DFT results

Mn-Co-Ni-Sn compound Mn2Co2NiSn [P-3m1, #164] by GGA-PBE → mass density 8.50 g/cm3, cohesive energy E_c 4.35 eV per atom, N(E_F) 0.28 per eV per atom
Ba2 C1 N4 [C2/m, #12] by r²SCAN → mass density 4.17 g/cm3, decomposition energy ΔE_d (compound minus competing phases) 22 meV per atom, cohesive energy E_c 5.20 eV per atom, N(E_F) 0.23 per eV per atom
Be1 Li1 O4 P1 [I-4, #82] by a fit to the RPA's screening (on r²SCAN's bands) → inverse screening radius 1.46 Å⁻¹
La3CuSiS7 [P63] by r²SCANh → ΔE_f -1.96 eV per atom
rubidium nickel oxide RbNiO2 [Pna21, #33] by r²SCAN+U → magnetic moment 0.00 Bohr magnetons per atom
F2 O1 Pt1 [Cmc21, #36] by r²SCAN+D4 → calculated smallest direct gap 1.54 eV
PdCrF6 [P-1] by r²SCAN → cell volume per atom 12.0 Å^3/atom
calcium iron vanadium oxide CaFeVO5 [C2/c, #15] by r²SCAN → maximum local magnetic moment 3.65 μB, magnetization 0.00 T, energy by which FM order is favored over the best competing order -231.2 meV per magnetic atom
lithium iron nitride LiFe2N2 [P-4m2, #115] by r²SCAN → magnetic moment 0.00 Bohr magnetons per atom
Cd1 Na2 S4 Sb1 [P-4, #81] by r²SCAN → mass density 3.05 g/cm3, decomposition energy ΔE_d (compound minus competing phases) 133 meV per atom, cohesive energy E_c 2.94 eV per atom
CdTlAs [P4/nmm] by r²SCAN+rVV10 → cell volume per atom 26.0 Å^3/atom
sodium arsenide Na3As [P63cm, #185], vacant Na site (Va_{Na}) by a hydrogen-like model (on r²SCAN's band mass) (remark: a hydrogen-like estimate) → acceptor transition level relative to the valence band maximum 0.12 eV, deepest defect level measured from the nearest band edge 0.12 eV
tantalum molybdenum carbide Ta4MoC5 [I4/m, #87] by r²SCAN → calculated electronic band gap 0.00 eV
cesium thallium iron fluoride Cs4Tl3Fe2F11 [I4/mmm, #139] by r²SCAN+U → magnetic moment 0.00 Bohr magnetons per atom
gadolinium cobalt nickel silicide GdCo2Ni4Si4 [C2/m, #12] by r²SCAN → cell volume per atom 12.2 Å^3/atom
silver gold sulfide AgAuS [Fddd, #70] by r²SCAN+rVV10 → ΔE_f -0.08 eV per atom